Compound	Symmetry	Theory	Result
trigonal Cs₃AmSb₂O₆	#164	r2SCAN meta-GGA	local magnetic moment on Am 5.46 μB
cubic Rb₂AgEuCl₆	#225	r2SCAN+rVV10	local magnetic moment on Ag -0.14 μB; local magnetic moment on Eu 6.27 μB; local magnetic moment on Cl -0.04 μB
trigonal NiIrTeO₆	#163	r2SCAN+U	local magnetic moment on Ir 0.44 μB
cubic MgNbNi₂	#225	r2SCAN meta-GGA	local magnetic moment on Nb 0.09 μB; local magnetic moment on Ni 0.14 μB
LaV2Si2C	P4/mmm	r2SCAN meta-GGA	local magnetic moment on V 0.68 μB; local magnetic moment on Si -0.03 μB; local magnetic moment on C -0.12 μB
triclinic C₂₆H₃₈CuN₄O₈	#1	r2SCAN+rVV10	local magnetic moment on Cu 0.66 μB
monoclinic C₄H₇CuNO₅	#14	r2SCAN+rVV10	local magnetic moment on N 0.04 μB; local magnetic moment on Cu 0.68 μB
tetragonal BaSr₄Mg	#123	r2SCAN meta-GGA	local magnetic moment on Ba 0.09 μB; local magnetic moment on Mg -0.08 μB
monoclinic GeVF₅	#15	r2SCAN+U	local magnetic moment on V 1.52 μB
monoclinic K₂TlPuCl₆	#14	r2SCAN+U	local magnetic moment on Pu 4.71 μB
monoclinic AgMgNiF₆	#15	r2SCAN+U	local magnetic moment on Ag -0.58 μB; local magnetic moment on Ni 1.69 μB
tetragonal U₂SbN₂	#139	r2SCAN meta-GGA	local magnetic moment on U 1.37 μB; local magnetic moment on Sb -0.23 μB; local magnetic moment on N -0.13 μB
Rb2NaUBr6	P21/c	r2SCAN+U	local magnetic moment on U 2.78 μB
MnIrGe	P-62m	r2SCAN meta-GGA	local magnetic moment on Mn 3.93 μB; local magnetic moment on Ir 0.18 μB
tetragonal FeNi₁₂Ge₃	#123	r2SCAN meta-GGA	local magnetic moment on Fe 3.24 μB
cubic Sc₁₂MgCo₆	#204	r2SCAN meta-GGA	local magnetic moment on Sc 0.16 μB; local magnetic moment on Mg 0.13 μB; local magnetic moment on Co -0.77 μB